CuPt (space group R-3m), (10-11) facet, 9.2 Å slab | DFT (LDA) | work function: 5.59 eV